Li6Po2Se (I4/mmm)
functional: r²SCAN shifted to the HSE06 gap
n(0): 2.25
electronic contribution to the dielectric constant: 5.07
589 nm refractive index: 2.39
birefringence in the long-wavelength limit: 0.019
birefringence Δn at 589 nm: 0.023
Abbe number Vd: 11

SrLaC4 (strontium lanthanum carbide) (C2/m)
functional: r²SCAN
stiffness matrix element C44: 42.0 GPa
stiffness matrix element C55: 69.5 GPa
stiffness matrix element C66: 24.1 GPa
stiffness matrix element C15: -62.3 GPa
stiffness matrix element C25: 13.0 GPa
stiffness matrix element C35: -2.0 GPa

Nb3SBr7 (P3m1)
functional: r²SCAN+rVV10
average Bader charge of Nb: 1.54 e
average Bader charge of S: -0.87 e
average Bader charge of Br: -0.54 e

fcc In
functional: r²SCAN
DOS(EF): 0.44 per eV per atom

C17H17N3O2S (P21)
functional: HSE
calculated band-gap energy: 4.5 eV

Sc-Pt compound ScPt5 (P-62m)
functional: r²SCAN
3d orbital population per Sc atom (occupied states): 1.8
centroid of the occupied Sc 3d PDOS (EF = 0): -2.95 eV
5d orbital population per Pt atom (occupied states): 9.0
centroid of the occupied Pt 5d PDOS (EF = 0): -3.26 eV

Ba2MgP2 (Cmc21)
functional: r²SCAN+rVV10
a-axis hole effective mass: 0.45 m_0
hole mass along the b-axis: 1.4 m_0
mh* along c: 1.5 m_0

K2CuHgF6 (potassium copper mercury fluoride) (I4/m)
functional: r²SCAN shifted to the HSE06 gap
n(0): 1.58
electronic contribution to the dielectric constant: 2.51
589 nm refractive index: 1.61
birefringence in the long-wavelength limit: 0.067
birefringence Δn at 589 nm: 0.086
Abbe number Vd: 24

C8H13NO5S (Cmc21)
functional: r²SCAN+rVV10
compression modulus: 14 GPa

Mn2NiGaC (manganese nickel gallium carbide) (P4/mmm)
functional: r²SCAN
net magnetization: 0.0 μ_B/atom

KTlCdGeTe4 (I222)
functional: r²SCAN+rVV10
m*_DOS (electrons): 0.86 m_0
300 K effective density of conduction-band states NC: 2e+19 cm⁻³
energy distance from the lowest conduction band to the next: 1.56 eV
hole effective mass mp*: 0.82 m_0
mh* (DOS): 2.8 m_0
hole effective density of states (Nv) at 300 K: 1.2e+20 cm⁻³

CaYCuTe3 (P21/m)
functional: r²SCAN+rVV10
V/N: 29 Å^3/atom